{"formula": "Co5 Mn1 Zn2", "sg": "I4/mmm, No. 139", "case": "(1 0 0)-oriented surface, thickness t = 6.0 Å", "xc": "PBEsol", "mean nearest-neighbor separation [angstrom]": 2.376, "geometric slab thickness excluding atomic radii [angstrom]": 4.358, "shortest nearest-neighbor distance [angstrom]": 2.333}
{"formula": "Au4 Rh1 Y5", "sg": "P4/mmm, No. 123", "case": "V_{Y}⁰ defect (site 2 of 3), 40-atom supercell", "xc": "BLYP", "mean density of states in a window of roughly ±0.4 eV centred on E_F [states/eV per atom]": 0.671}
{"formula": "TaAsO5", "sg": "P4/n", "xc": "r²SCAN+D3(BJ)", "formation energy from the elements [eV/atom]": -2.23}
{"formula": "rhombohedral polonium", "case": "(10-10)-oriented surface, thickness t = 9.6 Å", "expt.": "bulk Po (β, simple rhombohedral, R-3m): band gap 0 eV (metallic, no gap)", "xc": "HSE06", "computed band-gap energy [eV]": 0.00}
{"formula": "Cu2 La1 P2", "sg": "I4/mmm, No. 139", "xc": "PET-MAD-S 1.6 (machine-learned potential)", "bulk modulus B_0 [GPa]": 88}
{"formula": "Co2 Mo1 Si3", "sg": "R3m, No. 160", "case": "(11-20)-oriented surface, thickness t = 9.5 Å", "xc": "optB86b-vdW", "remark": "doubtful: it includes the strain energy of another functional's geometry", "surface energy [J m-2]": 2.44}
{"formula": "Ba1 Fe1 Mn1 P2", "sg": "I-4m2, No. 119", "xc": "r2SCAN", "formation energy from the elements [eV/atom]": -0.78}
{"formula": "GeSi4C4Sn", "sg": "I-4", "case": "Ga substituting for Ge, 1 in 4", "xc": "HSE06", "computed largest eigenvalue gap in the neighborhood of the Fermi level [eV]": 1.100, "computed highest occupied to lowest unoccupied eigenvalue gap [eV]": 0.000, "net spin magnetization integrated over the cell [μ_B]": 1, "maximum local spin moment [μ_B]": 0.173}
{"formula": "Be2 Hg1 Se1 Te3 Zn1", "sg": "Pmm2, No. 25", "xc": "PBEsol", "cell volume per atom [Å³/atom]": 25.0}
{"formula": "Rh", "sg": "Fm-3m", "case": "V substituting for Rh, 12.5% V", "xc": "HSE06", "mean density of states in a window of roughly ±0.4 eV centred on E_F [states/eV per atom]": 0.753}
{"formula": "Ac1 Mn1 O1 Te2", "sg": "C2/m, No. 12", "case": "Ac_{i}⁰ defect, 30-atom supercell", "xc": "r2SCAN", "remark": "not the ground state", "largest displacement of a host atom [angstrom]": 2.182}
{"formula": "Mg2ZrTiN4", "sg": "P2/m", "case": "neutral Zr vacancy, 48-atom cell, from the pure elements", "xc": "r2SCAN", "ΔE_f [eV]": 11.07}